r²SCAN run on manganese cobalt boride (Mn3CoB2) in Fmm2, #42 finished: mean Co–neighbor distance (15 nearest neighbors) = 2.510 Å